Task: estimate the AMSET without the carriers' screening of phonons (r2SCAN's bands fitted to HSE06's, with spin-orbit coupling) result for MgZnS₂ (P4̄m2, no. 115).
Answer: share of polar phonons in the pure crystal's scattering of electrons at 600 K 96 %, ratio of the best axis's peak power factor with electrons at 600 K by AMSET to the worst axis's at that doping 1.0, peak power factor with electrons at 600 K by AMSET along the best axis 3.1 μW/(cm K²), conductivity with 10¹⁹ electrons per cm³ at 600 K by AMSET 65 S/cm and mobility with 10¹⁹ electrons per cm³ at 600 K by AMSET 41 cm²/(V s)

Q: What does AMSET without the carriers' screening of phonons (r2SCAN's bands fitted to HSE06's, with spin-orbit coupling) give for LiCd₂InTe₄ (I4̄2m, no. 121)?
A: The share of polar phonons in the pure crystal's scattering of electrons at 600 K is 96 %, the ratio of the best axis's peak power factor with electrons at 600 K by AMSET to the worst axis's at that doping is 1.2, the peak power factor with electrons at 600 K by AMSET along the best axis is 3.9 μW/(cm K²), the conductivity with 10¹⁹ electrons per cm³ at 600 K by AMSET is 126 S/cm and the mobility with 10¹⁹ electrons per cm³ at 600 K by AMSET is 79 cm²/(V s).

Task: estimate the AMSET without the carriers' screening of phonons (r2SCAN's bands fitted to HSE06's, with spin-orbit coupling) result for SrZnB₂O₅ (C2, no. 5).
Answer: share of polar phonons in the pure crystal's scattering of electrons at 600 K 97 %, ratio of the best axis's peak power factor with electrons at 600 K by AMSET to the worst axis's at that doping 1.4, peak power factor with electrons at 600 K by AMSET along the best axis 1.7 μW/(cm K²), conductivity with 10¹⁹ electrons per cm³ at 600 K by AMSET 10 S/cm and mobility with 10¹⁹ electrons per cm³ at 600 K by AMSET 6 cm²/(V s)

Q: What does AMSET without the carriers' screening of phonons (r2SCAN's bands fitted to HSE06's, with spin-orbit coupling) give for Ba₂ZnSb₂ (Ibam, no. 72)?
A: The share of polar phonons in the pure crystal's scattering of electrons at 600 K is 96 %, the ratio of the best axis's peak power factor with electrons at 600 K by AMSET to the worst axis's at that doping is 1.4, the peak power factor with electrons at 600 K by AMSET along the best axis is 13.0 μW/(cm K²), the conductivity with 10¹⁹ electrons per cm³ at 600 K by AMSET is 15 S/cm and the mobility with 10¹⁹ electrons per cm³ at 600 K by AMSET is 9 cm²/(V s).

Task: estimate the AMSET without the carriers' screening of phonons (r2SCAN's bands fitted to HSE06's, with spin-orbit coupling) result for Na2CuAs (Cmcm).
Answer: share of polar phonons in the pure crystal's scattering of electrons at 600 K 96 %, ratio of the best axis's peak power factor with electrons at 600 K by AMSET to the worst axis's at that doping 3.6, peak power factor with electrons at 600 K by AMSET along the best axis 33.7 μW/(cm K²), conductivity with 10¹⁹ electrons per cm³ at 600 K by AMSET 59 S/cm and mobility with 10¹⁹ electrons per cm³ at 600 K by AMSET 37 cm²/(V s)

Task: estimate the AMSET without the carriers' screening of phonons (r2SCAN's bands fitted to HSE06's, with spin-orbit coupling) result for Cu₂GaAlTe₄ (I4̄, no. 82) (temperature: 600, bands: hse06, carriers: electrons, doping: 19).
Answer: share of polar phonons in the pure crystal's scattering of electrons at 600 K 82 %, rate at which polar phonons scatter electrons in the pure crystal at 600 K 32.5 per ps, conductivity with 10¹⁹ electrons per cm³ at 600 K by AMSET 136 S/cm and Seebeck coefficient with 10¹⁹ electrons per cm³ at 600 K by AMSET -309 μV/K

Q: What does AMSET without the carriers' screening of phonons (r2SCAN's bands fitted to HSE06's, with spin-orbit coupling) give for CaBi₂Te₄ (R3̄m, no. 166)?
A: The share of polar phonons in the pure crystal's scattering of electrons at 600 K is 96 %, the ratio of the best axis's peak power factor with electrons at 600 K by AMSET to the worst axis's at that doping is 11.3, the peak power factor with electrons at 600 K by AMSET along the best axis is 6.7 μW/(cm K²), the conductivity with 10¹⁹ electrons per cm³ at 600 K by AMSET is 159 S/cm and the mobility with 10¹⁹ electrons per cm³ at 600 K by AMSET is 89 cm²/(V s).

Q: What does AMSET without the carriers' screening of phonons (r2SCAN's bands fitted to HSE06's, with spin-orbit coupling) give for Li₂GeTe₃ (Cmc2₁, no. 36)?
A: The share of polar phonons in the pure crystal's scattering of electrons at 600 K is 88 %, the ratio of the best axis's peak power factor with electrons at 600 K by AMSET to the worst axis's at that doping is 2.0, the peak power factor with electrons at 600 K by AMSET along the best axis is 10.3 μW/(cm K²), the conductivity with 10¹⁹ electrons per cm³ at 600 K by AMSET is 18 S/cm and the mobility with 10¹⁹ electrons per cm³ at 600 K by AMSET is 11 cm²/(V s).

Task: estimate the AMSET without the carriers' screening of phonons (r2SCAN's bands fitted to HSE06's, with spin-orbit coupling) result for Li₃As (P6₃/mmc, no. 194).
Answer: share of polar phonons in the pure crystal's scattering of electrons at 600 K 98 %, ratio of the best axis's peak power factor with electrons at 600 K by AMSET to the worst axis's at that doping 1.5, peak power factor with electrons at 600 K by AMSET along the best axis 11.2 μW/(cm K²), conductivity with 10¹⁹ electrons per cm³ at 600 K by AMSET 76 S/cm and mobility with 10¹⁹ electrons per cm³ at 600 K by AMSET 48 cm²/(V s)

Task: estimate the AMSET without the carriers' screening of phonons (r2SCAN's bands fitted to HSE06's, with spin-orbit coupling) result for MgCdTe₂ (P4̄m2, no. 115).
Answer: share of polar phonons in the pure crystal's scattering of electrons at 600 K 97 %, ratio of the best axis's peak power factor with electrons at 600 K by AMSET to the worst axis's at that doping 1.1, peak power factor with electrons at 600 K by AMSET along the best axis 3.9 μW/(cm K²), conductivity with 10¹⁹ electrons per cm³ at 600 K by AMSET 133 S/cm and mobility with 10¹⁹ electrons per cm³ at 600 K by AMSET 83 cm²/(V s)

Q: What does AMSET without the carriers' screening of phonons (r2SCAN's bands fitted to HSE06's, with spin-orbit coupling) give for HgZnSeS (R3m, no. 160)?
A: The share of polar phonons in the pure crystal's scattering of electrons at 600 K is 96 %, the ratio of the best axis's peak power factor with electrons at 600 K by AMSET to the worst axis's at that doping is 1.1, the peak power factor with electrons at 600 K by AMSET along the best axis is 3.8 μW/(cm K²), the conductivity with 10¹⁹ electrons per cm³ at 600 K by AMSET is 194 S/cm and the mobility with 10¹⁹ electrons per cm³ at 600 K by AMSET is 121 cm²/(V s).

Task: estimate the AMSET without the carriers' screening of phonons (r2SCAN's bands fitted to HSE06's, with spin-orbit coupling) result for CuMg₂GaSe₄ (I4̄2m, no. 121).
Answer: share of polar phonons in the pure crystal's scattering of electrons at 600 K 96 %, ratio of the best axis's peak power factor with electrons at 600 K by AMSET to the worst axis's at that doping 1.1, peak power factor with electrons at 600 K by AMSET along the best axis 4.7 μW/(cm K²), conductivity with 10¹⁹ electrons per cm³ at 600 K by AMSET 139 S/cm and mobility with 10¹⁹ electrons per cm³ at 600 K by AMSET 87 cm²/(V s)